{"formula": "α-PTa3", "xc": "r²SCAN", "D_calc [g cm⁻³]": 14.68, "crystal binding energy relative to isolated atoms [eV atom⁻¹]": 7.48, "Fermi-level density of states [per eV per atom]": 0.502, "experiment": "density 14.746 g/cm³ (X-ray)"}
{"formula": "iron dinitride (FeN2)", "sg": "Pnnm", "xc": "r²SCAN", "atomic volume [Å³/atom]": 8.1}
{"formula": "CuIn3Se5", "sg": "Fdd2", "xc": "HSE06", "calculated bandgap [eV]": 0.96, "experiment": "CuIn3Se5 (phase not stated): band gap 1.23 eV"}
{"formula": "(1 1 1)-oriented CoFeGe4 surface", "sg": "Cmmm", "xc": "RPBE", "E_ads of OH (RPBE) [eV]": -0.15, "E_ads of OOH (RPBE) [eV]": 3.17, "ΔE_OH* − ΔE_OOH* calculated with RPBE [eV]": -3.322}
{"formula": "Cs2GeO2Se", "sg": "P21/c", "case": "(100) surface", "xc": "r²SCAN+rVV10", "ionization energy (IE) calculated with a semilocal XC functional [eV]": 3.27, "CBM depth below vacuum (semi-local functional) [eV]": 0.03}
{"formula": "Cu2GaSSe2", "sg": "Cc", "xc": "r²SCAN", "D_calc [g cm⁻³]": 5.30, "energy relative to competing phases [meV per atom]": 0, "crystal binding energy relative to isolated atoms [eV atom⁻¹]": 3.61, "Fermi-level density of states [per eV per atom]": 0.50}
{"formula": "N4YZr4", "sg": "I4/m", "xc": "r²SCAN", "elongation ratio of the Wulff shape": 1.05, "degree of flatness of the equilibrium particle shape": 1, "largest {hkl} Wulff area fraction [%]": 58, "average surface energy of the equilibrium crystal shape [J m⁻²]": 1.52, "energy of formation of a 5 nm nanocrystal [eV atom⁻¹]": -1.542, "sphericity Ψ of the equilibrium particle shape": 0.83}
{"formula": "C4Ti5V", "sg": "C2/m", "case": "isolated Be solute atom", "xc": "r²SCAN", "heat of solution of beryllium on the carbon sublattice [eV]": 0.78, "solution energy of Be on the C site at saturation [eV]": 1.15, "relaxation volume of Be on the C site [Å³]": 4.7}